Relaxed structures from a DFT study of the reaction Al(C2H5)3* → Al(C2H5)2* + C2H5* on Al-terminated RuAl(100) precovered with 1.9 dmbd per nm²

They can include metastable forms and reference structures, such as a clean host or a free molecule. Learned potentials proposed many of the starting structures, and made any amorphous part.

A slab (Al72C18H30Ru54), relaxed in rev-vdW-DF2 with the first 72 atoms held:
174
Lattice="12.6974 0 0 0 12.6974 0 0 0 27.5" pbc="T T F"
Al 0 0 6
Al 4.233 0 6
Al 8.465 0 6
Al 2.116 2.116 6
Al 6.349 2.116 6
Al 10.581 2.116 6
Al 0 4.233 6
Al 4.233 4.233 6
Al 8.465 4.233 6
Al 2.116 6.349 6
Al 6.349 6.349 6
Al 10.581 6.349 6
Al 0 8.465 6
Al 4.233 8.465 6
Al 8.465 8.465 6
Al 2.116 10.581 6
Al 6.349 10.581 6
Al 10.581 10.581 6
Ru 2.116 0 7.496
Ru 6.349 0 7.496
Ru 10.581 0 7.496
Ru 0 2.116 7.496
Ru 4.233 2.116 7.496
Ru 8.465 2.116 7.496
Ru 2.116 4.233 7.496
Ru 6.349 4.233 7.496
Ru 10.581 4.233 7.496
Ru 0 6.349 7.496
Ru 4.233 6.349 7.496
Ru 8.465 6.349 7.496
Ru 2.116 8.465 7.496
Ru 6.349 8.465 7.496
Ru 10.581 8.465 7.496
Ru 0 10.581 7.496
Ru 4.233 10.581 7.496
Ru 8.465 10.581 7.496
Al 0 0 8.993
Al 4.233 0 8.993
Al 8.465 0 8.993
Al 2.116 2.116 8.993
Al 6.349 2.116 8.993
Al 10.581 2.116 8.993
Al 0 4.233 8.993
Al 4.233 4.233 8.993
Al 8.465 4.233 8.993
Al 2.116 6.349 8.993
Al 6.349 6.349 8.993
Al 10.581 6.349 8.993
Al 0 8.465 8.993
Al 4.233 8.465 8.993
Al 8.465 8.465 8.993
Al 2.116 10.581 8.993
Al 6.349 10.581 8.993
Al 10.581 10.581 8.993
Ru 2.116 0 10.489
Ru 6.349 0 10.489
Ru 10.581 0 10.489
Ru 0 2.116 10.489
Ru 4.233 2.116 10.489
Ru 8.465 2.116 10.489
Ru 2.116 4.233 10.489
Ru 6.349 4.233 10.489
Ru 10.581 4.233 10.489
Ru 0 6.349 10.489
Ru 4.233 6.349 10.489
Ru 8.465 6.349 10.489
Ru 2.116 8.465 10.489
Ru 6.349 8.465 10.489
Ru 10.581 8.465 10.489
Ru 0 10.581 10.489
Ru 4.233 10.581 10.489
Ru 8.465 10.581 10.489
Al 12.691 0.001 11.946
Al 4.241 0.001 11.978
Al 8.457 -0.001 11.955
Al 2.123 2.118 11.971
Al 6.343 2.121 11.962
Al 10.589 2.118 11.954
Al 0.007 4.236 11.956
Al 4.22 4.239 11.975
Al 8.452 4.228 11.953
Al 2.125 6.35 12
Al 6.352 6.348 11.96
Al 10.595 6.35 11.955
Al -0.001 8.461 11.963
Al 4.233 8.46 11.986
Al 8.447 8.486 11.974
Al 2.123 10.577 11.969
Al 6.341 10.563 11.969
Al 10.589 10.575 11.956
Ru 2.127 0 13.468
Ru 6.334 0 13.522
Ru 10.573 0.001 13.51
Ru 0.035 2.116 13.53
Ru 8.466 2.112 13.529
Ru 4.211 2.155 13.536
Ru 2.13 4.2 13.526
Ru 10.583 4.237 13.511
Ru 6.299 4.264 13.529
Ru 4.289 6.349 13.513
Ru 12.689 6.348 13.537
Ru 8.46 6.386 13.453
Ru 2.132 8.496 13.531
Ru 10.551 8.455 13.527
Ru 4.211 10.545 13.529
Ru 0.038 10.583 13.522
Ru 8.463 10.572 13.514
Ru 6.331 8.402 13.57
Al 6.323 2.144 14.749
Al 8.446 4.268 14.705
Al 0.001 8.468 14.749
Al 6.324 10.547 14.737
Al 10.601 10.572 14.745
Al 0.02 12.695 14.73
Al 4.21 0 14.844
Al 10.605 2.123 14.758
Al 0.021 4.232 14.759
Al 10.514 6.346 14.814
Al 2.148 6.351 14.83
Al 8.447 12.676 14.772
Al 2.159 2.047 15.022
Al 4.164 4.318 15.041
Al 4.191 8.384 15.039
Al 8.444 8.496 15.008
Al 2.165 10.648 15.022
Al 6.475 6.309 15.058
C 2.395 1.515 17.026
C 3.784 4.831 17.033
C 3.841 7.871 17.039
C 2.42 11.181 17.023
H 4.923 2.429 17.143
H 1.281 3.944 17.136
C 7.037 6.033 17.061
C 8.514 8.496 17.055
H 1.289 8.778 17.087
H 4.958 10.305 17.131
C 3.619 0.705 17.247
C 2.572 5.677 17.199
C 2.609 7.068 17.224
C 3.633 12.012 17.239
H 1.477 0.958 17.281
H 8.72 3.897 17.262
H 4.735 7.313 17.343
H 1.496 11.715 17.3
H 6.6 5.064 17.351
H 4.676 5.357 17.393
H 0.388 5.454 17.424
C 8.479 6.05 17.434
H 7.472 8.591 17.41
H 9.071 9.386 17.39
C 9.167 7.239 17.486
H 11.131 8.118 17.496
H 5.774 0.953 17.647
H 3.666 3.923 17.638
C 1.33 4.928 17.629
H 6.506 6.819 17.629
H 0.465 7.297 17.626
H 5.796 11.791 17.618
C 4.822 1.494 17.714
H 2.433 2.407 17.664
C 1.404 7.852 17.674
H 3.777 8.774 17.658
H 2.489 10.284 17.651
C 4.851 11.242 17.699
C 9.044 4.738 17.912
H 10.141 4.705 17.955
C 10.538 7.397 18.084
H 11.106 6.459 18.162
H 1.37 4.731 18.717
H 1.548 8.169 18.724
H 4.68 1.787 18.771
H 4.723 10.951 18.758
H 8.65 4.489 18.915
H 10.46 7.824 19.101
